PBE gives NbZrN<sub>2</sub> (space group P-6m2) a crystallographic density D<sub>x</sub> of 7.805 g/cm^3, a mean distance to the closest neighbouring atom of 2.231 angstrom, an a-axis lattice constant of 3.063 angstrom and a cell parameter along the c axis of 5.556 angstrom. PBE gives Cs<sub>6</sub>OI<sub>4</sub> (space group R-3c) a crystallographic density D<sub>x</sub> of 3.757 g/cm^3, a mean distance to the closest neighbouring atom of 3.306 angstrom, an a-axis lattice constant of 14.71 angstrom, a cell parameter along the c axis of 18.70 angstrom and an average I-site bond length (first coordination sphere) of 4.024 angstrom. PBEsol predicts that VNb<sub>4</sub>S<sub>8</sub> (space group P6<sub>3</sub>/mmc) has a crystallographic density D<sub>x</sub> of 5.011 g/cm^3, a mean distance to the closest neighbouring atom of 2.406 angstrom, an a-axis lattice constant of 6.583 angstrom, a cell parameter along the c axis of 11.99 angstrom and a mean bond length between the V site and its 6 nearest neighbours of 2.377 angstrom. PBEsol predicts that CdCaF4 (space group Cmmm) has a crystallographic density D<sub>x</sub> of 4.094 g/cm^3, a mean distance to the closest neighbouring atom of 2.226 angstrom, an a-axis lattice constant of 7.207 angstrom, a length of lattice vector b of 7.284 angstrom, a cell parameter along the c axis of 3.531 angstrom and a mean bond length between the Ca site and its 6 nearest neighbours of 2.250 angstrom. PBE gives SrGeCrNbO<sub>6</sub> (space group F-43m) a crystallographic density D<sub>x</sub> of 5.448 g/cm^3, a mean distance to the closest neighbouring atom of 2.125 angstrom, an a-axis lattice constant of 7.879 angstrom and a mean bond length between the Ge site and its 12 nearest neighbours of 2.786 angstrom. Experiment gives InSe (phase not stated) a density of 5.55 g/cm³. PBE+D3(BJ) predicts that NaCl-type InSe has a crystallographic density D<sub>x</sub> of 6.460 g/cm^3, a mean distance to the closest neighbouring atom of 2.920 angstrom, an a-axis lattice constant of 5.841 angstrom and a smallest separation between any indium atom and another atom of 2.920 angstrom. r2SCAN gives Al<sub>3</sub>NiPtMo (space group Amm2) a crystallographic density D<sub>x</sub> of 8.630 g/cm^3, a mean distance to the closest neighbouring atom of 2.600 angstrom, an a-axis lattice constant of 3.465 angstrom, a length of lattice vector b of 3.920 angstrom, a cell parameter along the c axis of 12.20 angstrom and a mean bond length between the Mo site and its 8 nearest neighbours of 2.642 angstrom. Experimentally, Al2CdTe4 (I-4) has a density of 5.1 g/cm³ (defect chalcopyrite, structure assignment uncertain) and a = 6.01, c = 12.2 Å. LDA gives defect chalcopyrite Al<sub>2</sub>CdTe<sub>4</sub> (space group I-4) a crystallographic density D<sub>x</sub> of 5.206 g/cm^3, a mean distance to the closest neighbouring atom of 2.644 angstrom, an a-axis lattice constant of 6.068 angstrom, a cell parameter along the c axis of 11.73 angstrom and a mean bond length between the Al site and its 4 nearest neighbours of 2.623 angstrom. PBE gives NbAu (space group P4/mmm) a crystallographic density D<sub>x</sub> of 13.30 g/cm^3, a mean distance to the closest neighbouring atom of 2.799 angstrom, an a-axis lattice constant of 3.595 angstrom, a cell parameter along the c axis of 2.799 angstrom and a mean bond length between the Au site and its 8 nearest neighbours of 2.876 angstrom. PBE+D3(BJ) predicts that CdSiN<sub>2</sub> (space group P-6m2) has a crystallographic density D<sub>x</sub> of 4.896 g/cm^3, a mean distance to the closest neighbouring atom of 1.947 angstrom, an a-axis lattice constant of 3.373 angstrom, a cell parameter along the c axis of 5.803 angstrom and a mean bond length between the Cd site and its 3 nearest neighbours of 1.947 angstrom. PBE+D3(BJ) gives ReW<sub>3</sub>S<sub>2</sub>Se<sub>6</sub> (space group Pm) a crystallographic density D<sub>x</sub> of 9.187 g/cm^3, a mean distance to the closest neighbouring atom of 2.481 angstrom, an a-axis lattice constant of 5.624 angstrom, a length of lattice vector b of 3.244 angstrom, a cell parameter along the c axis of 12.64 angstrom and a conventional unit cell angle β of 90.16 degrees. PBE gives MoWN (space group R3m) a crystallographic density D<sub>x</sub> of 13.34 g/cm^3, a mean distance to the closest neighbouring atom of 2.163 angstrom, an a-axis lattice constant of 2.899 angstrom, a cell parameter along the c axis of 15.07 angstrom and a mean bond length between the W site and its 3 nearest neighbours of 2.162 angstrom. Experimentally, Ru (hcp, P63/mmc) has a density of 12.2 g/cm³ (293 K). PBE gives Ru (space group P63/mmc) (remark: doubtful) a crystallographic density D<sub>x</sub> of 12.16 g/cm^3. r2SCAN predicts that SnHf<sub>2</sub>Pb<sub>3</sub>O<sub>9</sub> (space group Cm) has a crystallographic density D<sub>x</sub> of 9.754 g/cm^3, a mean distance to the closest neighbouring atom of 2.113 angstrom, an a-axis lattice constant of 10.18 angstrom, a length of lattice vector b of 5.817 angstrom, a cell parameter along the c axis of 7.135 angstrom and a conventional unit cell angle β of 90.48 degrees. PBE predicts that CoPtSi<sub>2</sub> (space group P2<sub>1</sub>) has a crystallographic density D<sub>x</sub> of 10.03 g/cm^3, a mean distance to the closest neighbouring atom of 2.365 angstrom, an a-axis lattice constant of 4.587 angstrom, a length of lattice vector b of 4.676 angstrom, a cell parameter along the c axis of 4.791 angstrom and a conventional unit cell angle β of 91.48 degrees. As measured, unstrained ZrN (cubic, Fm-3m) has a density of 7.32 g/cm³ (293 K). PBEsol predicts that rock-salt ZrN (space group Fm-3m) (+1.5% uniaxial strain along [001]) has a crystallographic density D<sub>x</sub> of 7.324 g/cm^3, a mean distance to the closest neighbouring atom of 2.272 angstrom, a shortest N–neighbor distance in the first coordination shell of 2.272 angstrom, a maximum first-shell bond length around nitrogen of 2.311 angstrom and a mean lateral strain ε<sub>lat</sub> of -0.235 %.